Computed values

Nb₂O₅(201̄) surface [C2/m]; DFT (r2SCAN) (remark: perhaps lowered by a distortion); surface energy σ: 0.49 J/m^2
SrMgP₂O₇(011) surface [P2₁/c]; DFT (r2SCAN); surface energy σ: 0.85 J/m^2